amorphous InGaZnO4 of low density (4.75 g/cm³), O atom (bonded to 2 In and 2 Zn; 3.69 Å from the defect) at an O vacancy holding one H (charge +1; as H on metal; the missing O was bonded to 2 In and 1 Ga; nearest metals Ga at 1.9 Å, In at 2.4 Å, In at 2.9 Å, Zn at 3.3 Å and Zn at 4.0 Å) | LAK on r2SCAN geometries (remark: such values missed their lab check; a learned potential made the glass) | C_Q(¹⁷O) -2.39 MHz